{"formula": "Fe2NiGa4", "sg": "I4/mmm", "xc": "DFT-r2SCAN", "maximum spin polarization of the current over all directions [%]": 18, "maximum altermagnetic spin splitting [eV]": 0.50, "average altermagnetic spin splitting [eV]": 0.067, "energy of the lowest non-altermagnetic order relative to the lowest altermagnetic order [meV per magnetic atom]": 164.6}